Mg5InY8Ga2 in I4mm, tetragonal, large pair separation; r2SCAN+rVV10; average DOS within approximately ±0.4 eV of the Fermi level: 0.730 states/eV per atom
ordered Ba0.25Ca0.75MgPH in I4mm, tetragonal; HSE; theoretical electronic band gap: 1.82 eV
NiAl7 in Fm-3m, neutral Ni vacancy, 64-atom cell; BEEF-vdW (remark: doubtful); average DOS within approximately ±0.4 eV of the Fermi level: 0.456 states/eV per atom
Pd9Sn2Bi in P4/mmm, tetragonal, zinc incorporated on the tin sublattice (Zn_{Sn}), 1 out of 4; SevenNet-l3i5 (machine-learned potential); substitution energy E_sub: 0.68 eV